First-principles data

formula  space group  functional  result
KYTe2  #160  PBEsol  softest optical mode frequency at q = 0 (negative if unstable) 85.88 cm^-1; mean electronic dielectric constant ε_∞ 6.916; direction-averaged lattice contribution to the thermal conductivity at 300 K 2.522 W m⁻¹ K⁻¹; lattice thermal conductivity perpendicular to the c axis at 300 K 3.046 W m⁻¹ K⁻¹; κ_ph ∥ c at 300 K 1.473 W m⁻¹ K⁻¹; average lattice thermal conductivity of the isotopically pure crystal at 300 K 2.555 W m⁻¹ K⁻¹
HfV2In4  #139  PET-OMAD-S (machine-learned potential)  softest optical mode frequency at q = 0 (negative if unstable) 59.97 cm^-1